DFT results

At the PBEsol ΔSCF on r²SCAN geometries level, the La–Ta complex (La_{Zr}–Ta_{Zr}) in m-zirconium dioxide (charge 0, atom: Ta with 7 O at 1.94 to 2.24 Å, part of the defect) (remark: such values missed their lab check, which had only other elements; the frozen core may make Ta's shifts 10 to 20% too large) shows a Ta 4f core-level binding energy shift relative to substitutional Ta on the Zr site in charge state +1 of -0.30 eV. According to r2SCAN meta-GGA, an added Ag atom in a-Si4O5N2 (q = 0, average of the lowest-energy sites of the cells) (remark: not checked against measurements; a learned potential made the glass; charge or spin leaves the guest in some cells) has a formation energy in the Ag-rich limit (bulk Ag reference) of 1.68 eV and an E_sol vs. isolated Ag atom of -1.19 eV. According to HSE06 + a hydrogenic model with r²SCAN's band mass, a substitutional vanadium impurity at the Mo site in 3R-molybdenum disulphide (No. 160) (remark: less sure for a partly filled d or f shell; this method missed its lab check) has a charge-state transition level (0/-) referenced to the VBM of 0.08 eV and a charge-state transition level (0/-) under the CBM of 1.21 eV. According to HSE06 ΔSCF on r²SCAN+rVV10 geometries, a C atom (bonded to H and 2 C; one of 3 alike) of intact adsorbed pyridine on dried amorphous SiO2, with strained, exposed Si and 1.4 free OH per nm² (coverage 0.69 per nm²) (remark: not checked against measurements; one small patch, and a learned potential made the glass; the surface is metastable, as it has a lower form; less sure, as electrons probably drifted into a level that the hole pulls down) has a C 1s core-level shift relative to C bonded to H and 2 C in gas-phase pyridine, averaged over 3 such atoms of 1.23 eV. According to r²SCAN-D4//ωB97X-D3(BJ), the gas-phase ligand exchange Rh(EtCp)(chd) + AlH3 → RhH(chd) + AlH2(EtCp) (chd: 1,3-cyclohexadiene) (remark: not checked against measurements) has an enthalpy of the singlet transition state for step 1 of 2 relative to the separated reactants at 298 K of -0.4 kJ/mol. According to HSE06 ΔSCF on r²SCAN geometries, Ti on Si's site next to interstitial F in 4H-SiC (P63mc) (4H polytype, charge +1, on the Si site with 4 C at 1.88 to 1.89 Å, atom: F with 1 C at 1.45 Å and 1 Ti at 1.86 Å, part of the defect) (remark: such values missed their lab check, which had only other elements) has a F 1s core-level binding energy shift relative to substitutional F on the C site in charge state +1 of -0.21 eV. At the optB88-vdW//rev-vdW-DF2 level, the reaction (Cp)* → cyclo[CCHCHCHCH]* + H* on Co/Si-terminated CoSi(100) precovered with 15.4 Si per nm² (lateral cell area: 1.17 nm²) (remark: the same calculation in rev-vdW-DF2 missed its lab check on clean surfaces' barriers; the surface itself rearranges; the layer rearranges into a higher form than its reference, and a lower one may exist) shows an activation barrier relative to the adsorbed reactant of 1.72 eV, a reverse activation energy relative to the separately adsorbed products of 1.51 eV and a ΔEa,app (covered − clean), with gas-phase reference states of 0.02 eV. According to r2SCAN meta-GGA, a Ga atom (bonded to 4 O; 3.02 Å from the defect) at an O vacancy (charge +2; the missing O was bonded to 3 Ga; nearest metals Ga at 2.1 Å, Ga at 2.2 Å, Ga at 3.0 Å, Ga at 3.1 Å and Ga at 3.3 Å) in amorphous Ga2O3 (a-Ga2O3) (remark: not checked against measurements; a learned potential made the glass; without the cell's charged background, about 0.2 eV higher per unit of positive charge; with the core hole its sign may differ) has an initial-state contribution to the Ga 1s binding energy shift from the average over Ga atoms in the defect-free film of 0.41 eV and a change in the atom's initial-state Ga 1s binding energy on introducing the defect of 0.21 eV. According to HSE06 hybrid DFT, a substitutional Be impurity (Be_{C}) in cubic diamond (carbon) (charge -1, spin 1/2, about C3v symmetry, nucleus: C with 4 C at 1.53 to 1.55 Å, 2.41 Å from the atom with the most spin, mean of 3 alike) has a ¹³C hyperfine tensor eigenvalue with the smallest absolute value of 18.9 MHz, a principal ¹³C hyperfine coupling constant of intermediate magnitude of 19.1 MHz, a ¹³C hyperfine tensor eigenvalue with the largest absolute value of 34.7 MHz and a part of the ¹³C hyperfine constant a_iso due to core-electron spin polarization of -5.26 MHz. At the ωB97M-V/SMD//B3LYP-D4 level, the fourth intermediate in the aqueous cleavage of the Si-O bond of Si(NH2)2(OH)-OSiH3 (a cluster model of silicon oxynitride) by two HF (3 further explicit waters, etchant at 1 mol/L, its parts already together, associative path; at this point: adduct) shows a Wiberg bond order between the central Si and the leaving O of 0.40, an IAO charge on the central Si atom of 1.84 e, an IAO atomic charge on the departing O atom of -0.86 e and a bond order (Wiberg) of the new Si–F linkage of 0.49. According to r²SCAN+rVV10, a surface Si atom (bonded to 3 Si, and to N of the adsorbate; 0.4 Å below the adsorbate-free surface's top heavy atom) beside reacted SiH2(NEt2)2 (split into C4H12NSi (on Si) and C4H10N (on Si)) on clean (100) surface of silicon with p(2×2) ordering of buckled dimers (adsorbate coverage of 0.42 per nm²) (remark: other products may be lower) has a min. Si-Si bond distance of 2.35 Å, a max. Si-Si bond distance of 2.39 Å and an interatomic distance of the Si-N bond (substrate to adsorbate) of 1.96 Å. At the ωB97X-D3(BJ) level, the product-complex minimum on the gas-phase potential energy surface for the protolysis Hf(CH3O)4 + HCOOH → Hf(CH3O)3(HCOO) + CH3OH (S = 0) shows a H-O internuclear distance for the bond formed in going from reactants to products of 0.97 Å and a Mayer bond order (MBO) of the H–O bond created during the reaction of 0.91.